HISS run on Si(001) surface covered with SiO2, Si dangling bond (backed by three Si, a centre of the Pb family) with added H near the interface, 1.0 Å into the Si from interface 1 (remark: one site in one model; shallow levels aren't counted; a lower structure may be missing) finished: stable charge across the gap of Si = 0.00 e